Computed values

CaF2-type PtAl₂ was studied in r²SCAN, where its RMS Fermi speed equals 1.08 ×10⁶ m/s, its electron–phonon coupling-weighted log-average phonon energy ħω_log equals 16 meV, its λ-weighted rms phonon frequency √⟨ω²⟩ equals 24 meV, its electron-phonon coupling constant λ times mean square phonon energy equals 250 meV², its λ-weighted median phonon energy equals 14 meV and its ħω_max equals 41 meV.
1T-TiTe2 [P-3m1] was studied in PBEsol+SOC, where its RMS Fermi speed equals 0.45 ×10⁶ m/s, its electron–phonon coupling-weighted log-average phonon energy ħω_log equals 14 meV, its λ-weighted rms phonon frequency √⟨ω²⟩ equals 18 meV, its electron-phonon coupling constant λ times mean square phonon energy equals 120 meV², its λ-weighted median phonon energy equals 16 meV and its ħω_max equals 36 meV.
Within r²SCAN, Nb₅Pd₄P₄ [I4/m] is found to have an RMS Fermi speed of 0.31 ×10⁶ m/s, an electron–phonon coupling-weighted log-average phonon energy ħω_log of 18 meV, a λ-weighted rms phonon frequency √⟨ω²⟩ of 22 meV, an electron-phonon coupling constant λ times mean square phonon energy of 220 meV², a λ-weighted median phonon energy of 17 meV and a ħω_max of 50 meV.
Rh₆SnSb [Fm-3m] was studied in PBEsol+SOC, where its RMS Fermi speed equals 0.28 ×10⁶ m/s, its electron–phonon coupling-weighted log-average phonon energy ħω_log equals 16 meV, its λ-weighted rms phonon frequency √⟨ω²⟩ equals 18 meV, its electron-phonon coupling constant λ times mean square phonon energy equals 140 meV², its λ-weighted median phonon energy equals 17 meV and its ħω_max equals 30 meV.
ThCr2Si2-type TbIr₂Si₂ was studied in r²SCAN, where its RMS Fermi speed equals 0.56 ×10⁶ m/s, its electron–phonon coupling-weighted log-average phonon energy ħω_log equals 20 meV, its λ-weighted rms phonon frequency √⟨ω²⟩ equals 29 meV, its electron-phonon coupling constant λ times mean square phonon energy equals 300 meV², its λ-weighted median phonon energy equals 14 meV and its ħω_max equals 60 meV.
LiRhIn₂ [Fm-3m] was studied in r²SCAN, where its RMS Fermi speed equals 0.97 ×10⁶ m/s, its electron–phonon coupling-weighted log-average phonon energy ħω_log equals 12 meV, its λ-weighted rms phonon frequency √⟨ω²⟩ equals 16 meV, its electron-phonon coupling constant λ times mean square phonon energy equals 96 meV², its λ-weighted median phonon energy equals 11 meV and its ħω_max equals 43 meV.
Within PBEsol+SOC, LaPt₅ [P6/mmm] is found to have an RMS Fermi speed of 0.41 ×10⁶ m/s, an electron–phonon coupling-weighted log-average phonon energy ħω_log of 10 meV, a λ-weighted rms phonon frequency √⟨ω²⟩ of 12 meV, an electron-phonon coupling constant λ times mean square phonon energy of 66 meV², a λ-weighted median phonon energy of 9.7 meV and a ħω_max of 30 meV.
YCoAl₂ [Cmcm] was studied in r²SCAN, where its RMS Fermi speed equals 0.35 ×10⁶ m/s, its electron–phonon coupling-weighted log-average phonon energy ħω_log equals 19 meV, its λ-weighted rms phonon frequency √⟨ω²⟩ equals 23 meV, its electron-phonon coupling constant λ times mean square phonon energy equals 240 meV², its λ-weighted median phonon energy equals 19 meV and its ħω_max equals 44 meV.
Within r²SCAN, SrPtGe₃ [I4mm] is found to have an RMS Fermi speed of 0.79 ×10⁶ m/s, an electron–phonon coupling-weighted log-average phonon energy ħω_log of 14 meV, a λ-weighted rms phonon frequency √⟨ω²⟩ of 17 meV, an electron-phonon coupling constant λ times mean square phonon energy of 120 meV², a λ-weighted median phonon energy of 14 meV and a ħω_max of 30 meV.
Within r²SCAN, Hf₆RhSb₂ [P-62m] is found to have an RMS Fermi speed of 0.45 ×10⁶ m/s, an electron–phonon coupling-weighted log-average phonon energy ħω_log of 12 meV, a λ-weighted rms phonon frequency √⟨ω²⟩ of 14 meV, an electron-phonon coupling constant λ times mean square phonon energy of 71 meV², a λ-weighted median phonon energy of 11 meV and a ħω_max of 25 meV.
Nb₂GaC [R3m] was studied in r²SCAN, where its RMS Fermi speed equals 0.53 ×10⁶ m/s, its electron–phonon coupling-weighted log-average phonon energy ħω_log equals 23 meV, its λ-weighted rms phonon frequency √⟨ω²⟩ equals 34 meV, its electron-phonon coupling constant λ times mean square phonon energy equals 500 meV², its λ-weighted median phonon energy equals 23 meV and its ħω_max equals 80 meV.
Within r²SCAN, SrPtSb [P-6m2] is found to have an RMS Fermi speed of 0.72 ×10⁶ m/s, an electron–phonon coupling-weighted log-average phonon energy ħω_log of 8.3 meV, a λ-weighted rms phonon frequency √⟨ω²⟩ of 10 meV, an electron-phonon coupling constant λ times mean square phonon energy of 56 meV², a λ-weighted median phonon energy of 7.3 meV and a ħω_max of 24 meV.